We ran GGA-PBEsol on the (11-20) surface of CdZn3Se2Te2 [P3m1] (8.4 Å film) and found that its electron affinity is 3.8 eV.
When Li5NBr2(010) [Immm] (slab thickness = 12.0 Å) is calculated with optB88-vdW, the electron affinity is 2.1 eV.